Computed values

With PBE, we obtain for the (0001) surface of LiZn3 (P63/mmc) (4.4 Å film) a density of states N(E) averaged over approximately E_F ± 0.2 eV of 0.431 states/eV per atom.
With PBEsol, we obtain for the (110) surface plane of AlCo2Cu2 (#44) (t_film = 4.1 Å) a density of states N(E) averaged over approximately E_F ± 0.2 eV of 0.774 states/eV per atom, a spin polarisation near the Fermi level of -46.15 % and a largest local magnetic moment (spin contribution) of 1.622 Bohr magnetons.
Calculations on the (111) surface plane of L12 Fe3Pt (t_film = 8.6 Å) with PBE (remark: doubtful) yield a density of states N(E) averaged over approximately E_F ± 0.2 eV of 1.214 states/eV per atom.
Calculations on the (111) surface plane of lithium antimonide (#221) (t_film = 9.5 Å) with LDA yield a density of states N(E) averaged over approximately E_F ± 0.2 eV of 0.421 states/eV per atom.
Calculations on Al5CoNi4 (#83) with PBE yield a density of states N(E) averaged over approximately E_F ± 0.2 eV of 0.499 states/eV per atom, a spin polarisation near the Fermi level of 2.43 % and a largest local magnetic moment (spin contribution) of 0.300 Bohr magnetons.
Calculations on the (0001) surface plane of AuMg3 (#194) (t_film = 17.0 Å) with PBE yield a density of states N(E) averaged over approximately E_F ± 0.2 eV of 0.337 states/eV per atom.
With PBEsol, we obtain for the (100) surface plane of AgCuZr4 (#12) (t_film = 11.4 Å) a density of states N(E) averaged over approximately E_F ± 0.2 eV of 1.435 states/eV per atom.
With PBE, we obtain for titanium monosilicide (#65) a density of states N(E) averaged over approximately E_F ± 0.2 eV of 0.541 states/eV per atom and a mean Fermi speed of 4.410 10⁵ m/s.
With r2SCAN, we obtain for ordered CdS0.75Te0.25 (#166) a density of states N(E) averaged over approximately E_F ± 0.2 eV of 0.129 states/eV per atom.
Calculations on the (110) surface plane of Nb2W3 (#12) (t_film = 8.5 Å) with AM05 yield a density of states N(E) averaged over approximately E_F ± 0.2 eV of 0.679 states/eV per atom.
With LDA, we obtain for NbPS (#71) a density of states N(E) averaged over approximately E_F ± 0.2 eV of 0.618 states/eV per atom.
With r2SCAN+SOC, we obtain for the (001) surface plane of C11b tungsten disilicide (t_film = 3.9 Å) a density of states N(E) averaged over approximately E_F ± 0.2 eV of 0.904 states/eV per atom.
With PBE, we obtain for FeS4Ti2 (#12) a density of states N(E) averaged over approximately E_F ± 0.2 eV of 0.651 states/eV per atom.
Calculations on the (001) surface of rock-salt ScSb (Fm-3m) (14.7 Å film) with PBEsol yield a density of states N(E) averaged over approximately E_F ± 0.2 eV of 0.187 states/eV per atom.
With PBEsol, we obtain for the (100) surface plane of HfN6Ti3Zr2 (#12) (t_film = 14.0 Å) a density of states N(E) averaged over approximately E_F ± 0.2 eV of 0.417 states/eV per atom.
Calculations on the (010) surface plane of beta-tungsten diphosphide (t_film = 16.7 Å) with PBE yield a density of states N(E) averaged over approximately E_F ± 0.2 eV of 0.321 states/eV per atom.
With PBEsol, we obtain for the (110) surface plane of α′-CoFe (t_film = 7.9 Å) a density of states N(E) averaged over approximately E_F ± 0.2 eV of 0.693 states/eV per atom, a spin polarisation near the Fermi level of -57.57 % and a largest local magnetic moment (spin contribution) of 2.829 Bohr magnetons.
Calculations on the (11-20) surface of Ca2N (R-3m) (5.3 Å film) with PBEsol yield a density of states N(E) averaged over approximately E_F ± 0.2 eV of 0.631 states/eV per atom.
With r2SCAN, we obtain for nickel monosilicide (#59) a density of states N(E) averaged over approximately E_F ± 0.2 eV of 0.251 states/eV per atom and a mean Fermi speed of 6.018 10⁵ m/s.
With PBEsol, we obtain for the (001) surface plane of MoSi4Ti (#13) (t_film = 8.9 Å) a density of states N(E) averaged over approximately E_F ± 0.2 eV of 0.580 states/eV per atom.
With PBEsol, we obtain for the (110) surface of Li (Fm-3m) (9.2 Å film) a density of states N(E) averaged over approximately E_F ± 0.2 eV of 0.576 states/eV per atom.
With r2SCAN+rVV10, we obtain for a sheet of BrPV (#186) (1 monolayer) a density of states N(E) averaged over approximately E_F ± 0.2 eV of 0.563 states/eV per atom, a spin polarisation near the Fermi level of -43.24 % and a largest local magnetic moment (spin contribution) of 0.499 Bohr magnetons.
Calculations on Mn2CdSi (P4/mmm) with LDA yield a density of states N(E) averaged over approximately E_F ± 0.2 eV of 0.648 states/eV per atom, a mean Fermi speed of 3.484 10⁵ m/s, a spin polarisation near the Fermi level of -41.12 % and a largest local magnetic moment (spin contribution) of 2.099 Bohr magnetons.
Calculations on the (110) surface of zinc-blende GaBi (F-43m) (11.2 Å film) with PBEsol (remark: doubtful) yield a density of states N(E) averaged over approximately E_F ± 0.2 eV of 0.048 states/eV per atom.
Calculations on the (100) surface plane of AgAu2HfZr5 (#42) (t_film = 9.2 Å) with r2SCAN yield a density of states N(E) averaged over approximately E_F ± 0.2 eV of 1.147 states/eV per atom.
With LDA, we obtain for the (110) surface plane of BC2Sc2 (#139) (t_film = 9.4 Å) a density of states N(E) averaged over approximately E_F ± 0.2 eV of 0.328 states/eV per atom.
Calculations on the (001) surface plane of SnTi3 (#63) (t_film = 9.5 Å) with PW91 yield a density of states N(E) averaged over approximately E_F ± 0.2 eV of 1.413 states/eV per atom.
With r2SCAN, we obtain for the (010) surface plane of Ge5NbSiW2 (#8) (t_film = 9.3 Å) a density of states N(E) averaged over approximately E_F ± 0.2 eV of 0.637 states/eV per atom.
Calculations on the (111) surface plane of fluorite-type cobalt disilicide (t_film = 6.1 Å) with PBEsol yield a density of states N(E) averaged over approximately E_F ± 0.2 eV of 0.547 states/eV per atom.
With PBE, we obtain for BiGaRu2 (#4) a density of states N(E) averaged over approximately E_F ± 0.2 eV of 0.773 states/eV per atom.
Calculations on the (110) surface plane of MoRe2Ti (#225) (t_film = 11.0 Å) with PBEsol yield a density of states N(E) averaged over approximately E_F ± 0.2 eV of 0.896 states/eV per atom.
Calculations on the (100) surface of TiVO4 (I-4m2) (7.5 Å film) with PBE yield a density of states N(E) averaged over approximately E_F ± 0.2 eV of 0.330 states/eV per atom, a spin polarisation near the Fermi level of 78.20 % and a largest local magnetic moment (spin contribution) of 0.798 Bohr magnetons.